Calculated properties

Within HISS+SOC, GaNbO4 in P2/c is found to have a calculated smallest direct gap of 5.648 eV.
Cs$_{2}$AgTaSe$_{4}$ in No. 70 was studied in PET-MAD-S 1.6 (machine-learned potential), where its Debye temperature derived from elastic moduli equals 129.6 K.
ordered CsRb$_{0.5}$Na$_{1.5}$As in No. 166 was studied in N12-SX, where its average volume per atom equals 39.2 A^3/atom.
Within hybrid DFT (HSE06), Ag$_{2}$SnS$_{2}$Te in No. 44 is found to have a calculated smallest direct gap of 0.933 eV and a m$_{h}$* (harmonic average over directions) of 0.271 m_e.
SrZn$_{2}$Pd$_{3}$ in No. 191 was studied in r2SCAN+SOC, where its DOS within ~0.4 eV of E$_{F}$ equals 0.303 states/eV per atom.
HfRhPt in No. 44 (at the lattice parameters of TaRhPt) was studied in AM05, where its DOS within ~0.2 eV of E$_{F}$ equals 0.832 states/eV per atom and its average band velocity magnitude at E$_{F}$ equals 3.475 10⁵ m/s.
Within DFT (r2SCAN), ordered Ga$_{0.5}$Al$_{0.5}$P$_{0.25}$As$_{0.75}$ in No. 42 ((001)-plane biaxial strain: +1.5%, cell clamped out of plane) is found to have an elastic strain energy of 5.358 meV per atom and an average in-plane normal stress (+ tensile, − compressive) of 2.497 GPa.
ordered Ge$_{0.5}$SiSn$_{0.5}$C in No. 156 ([1-100]–[11-20] shear strain: +1.8%) was studied in hybrid DFT (HSE06), where its DOS within ~0.2 eV of E$_{F}$ equals 0.095 states/eV per atom.
Within LAK, BaTeSe$_{2}$ in No. 99 (+1% (001) biaxial strain) is found to have an average volume per atom of 33.7 A^3/atom.
Sr$_{2}$IrCuC in No. 123 was studied in hybrid DFT (HSE06), where its DOS within ~0.2 eV of E$_{F}$ equals 0.281 states/eV per atom.
Within DFT (PBEsol), La3Bi6Sb2As in C2/m is found to have a DOS within ~0.4 eV of E$_{F}$ of 0.538 states/eV per atom, a highest Gamma-point phonon wavenumber of the calculated cell of 136.3 cm-1 and an alloy formation enthalpy from the P4/mmm parent compounds LaBi$_{2}$Sb and LaBi$_{2}$As of 0.687 meV per atom.
InGa$_{5}$BAs$_{7}$ in No. 160 was studied in r2SCAN+rVV10, where its average volume per atom equals 22.0 A^3/atom.
Within MS2, V$_{3}$Cr in No. 225 is found to have a DOS within ~0.2 eV of E$_{F}$ of 1.484 states/eV per atom and an average band velocity magnitude at E$_{F}$ of 3.811 10⁵ m/s.
cadmium silicon phosphide chalcopyrite ([110] axis strained uniaxially by +2.4%) was studied in DFT (r2SCAN), where its static k value equals 12.4.
Within PET-OMAD-S (machine-learned potential), Y$_{3}$N$_{2}$ in No. 164 is found to have an average volume per atom of 17.7 A^3/atom.
Within DFT (PBEsol), AgPt in No. 129 is found to have a second-order elastic constant C$_{13}$ of 153.3 GPa, a second-order elastic constant C$_{33}$ of 230.7 GPa, a second-order elastic constant C$_{44}$ of 70.62 GPa, a ν$_{VRH}$ of 0.354, a polycrystalline P-wave velocity of 4.078 km/s and a v$_{t}$ (polycrystal) of 1.936 km/s.